First-principles data

Calculations on Zn substituting for Al (next to 6 Al, 2 Mo, 2 Rh and 2 W) in WMoRhAl5 in P4/mmm (1 in 20) with MACE-MPA-0 (machine-learned potential) yield an energy of substitution of -0.02 eV.
With MS-PBEl, we obtain for Hf on the Ti site (HfTi) in TiTa2Sb in P42/mmc (substitution level 1/8) (remark: doubtful: it includes the strain energy of another functional's geometry) an energy of substitution of 0.19 eV.
Calculations on Ti on the vanadium site (Ti(V)) in V2NbMoS8 in Imm2 (substitution level 1/4) with rVV10 yield an energy of substitution of -0.80 eV.
Calculations on Ba substituting for K in K2AgCuTe2 in P-6m2 (1 in 8) with r2SCAN (remark: doubtful) yield an energy of substitution of -0.22 eV.
With HSE06, we obtain for Ge on the Al site (Ge(Al)) in V7Al in R-3m (substitution level 1/4) an energy of substitution of -0.62 eV.
With r²SCAN+D3(BJ)-ATM, we obtain for Na on the Sr site (NaSr) (site 1 of 2) in Sr2CuGa in R3m (substitution level 1/14) (remark: doubtful: it includes the strain energy of another functional's geometry) an energy of substitution of 0.78 eV.
Calculations on Se on the P site (SeP) in BaPt2P in I41/amd (substitution level 1/8) with SG4 yield an energy of substitution of 0.18 eV.
With r²SCAN+rVV10, we obtain for Co substituting for Sn in rock-salt SnSe in Fm-3m (1 in 16) (remark: doubtful: the cells may differ in a second way, such as a distortion that only some of them made, so their differences needn't come from the stated change) an energy of substitution of 1.23 eV.
Calculations on Pt on the Ir site (PtIr) in Ti2CrIr in P4/mmm (substitution level 1/8) with vdW-DF2 (remark: doubtful: it includes the strain energy of another functional's geometry) yield an energy of substitution of -0.18 eV.
With PBEsol, we obtain for Ta on the Hf site (TaHf) in Heusler HfCo2Al (substitution level 1/8) an energy of substitution of 0.31 eV.
With r²SCAN+rVV10, we obtain for Cd on the Sb site (CdSb) (site 1 of 2) in GeSb2Te4 (GST124) in R3m (substitution level 1/8) (remark: doubtful) an energy of substitution of -0.56 eV.
Calculations on Rh on the vanadium site (Rh(V)) in VSe (vanadium monoselenide) in P63/mmc (substitution level 1/18) with PET-OMat-S (machine-learned potential) (remark: not the ground state) yield an energy of substitution of 0.63 eV.